Calculations on Zr2AlBiTe2 (P-4m2) with GGA-PBEsol (remark: doubtful) yield a density of states within about 0.2 eV of the Fermi level of 0.233 states/eV per atom.
With GGA-PBE, we obtain for VTaSe4 (P-6m2) (-3% biaxial strain in the (0001) plane, other dimensions held) a density of states within about 0.2 eV of the Fermi level of 0.607 states/eV per atom, a spin polarisation near the Fermi level of -10.73 % and a largest spin moment on one atom of 1.148 μB.